Al₅Ni₃CoRu (space group Amm2, #38); DFT (PBEsol); mean density of states in a window of roughly ±0.2 eV centred on E_F: 0.506 states/eV per atom; spin polarisation near the Fermi level: -2.70 %; max. atomic spin moment m_s: 0.495 μB
MnCrTe₂ (space group Pmma, #51), relaxed from Pmma; DFT-LDA; mean density of states in a window of roughly ±0.2 eV centred on E_F: 0.824 states/eV per atom; spin polarisation near the Fermi level: -14.76 %; max. atomic spin moment m_s: 3.502 μB
Heusler Ga₂IrLi; r2SCAN meta-GGA; mean density of states in a window of roughly ±0.2 eV centred on E_F: 0.355 states/eV per atom; mean Fermi speed: 8.715 10⁵ m/s
NiPdPt₂Co₂ (space group C2/m, #12), (001)-plane biaxial strain: +1%; DFT (PBE); mean density of states in a window of roughly ±0.2 eV centred on E_F: 1.111 states/eV per atom; spin polarisation near the Fermi level: -60.89 %; max. atomic spin moment m_s: 1.947 μB; E_strained − E_unstrained: 2.634 meV atom⁻¹; mean biaxial stress (tension positive): 3.129 GPa
Zr₂Mo₃C₃Sn₂ (space group P3m1, #156), under an applied pressure of 12 GPa; LAK; mean density of states in a window of roughly ±0.2 eV centred on E_F: 0.551 states/eV per atom
VGeSi (space group I4mm, #107); DFT (PBE); mean density of states in a window of roughly ±0.2 eV centred on E_F: 0.435 states/eV per atom; mean Fermi speed: 4.768 10⁵ m/s
Nb5CN4 (space group P-6m2); DFT (PBEsol); mean density of states in a window of roughly ±0.2 eV centred on E_F: 0.297 states/eV per atom
gamma′-Co₃Nb, -3% equibiaxial strain in (001), other strain components zero; DFT (PBEsol); mean density of states in a window of roughly ±0.2 eV centred on E_F: 0.861 states/eV per atom; mean Fermi speed: 2.941 10⁵ m/s; E_strained − E_unstrained: 41.31 meV atom⁻¹; mean biaxial stress (tension positive): -20.77 GPa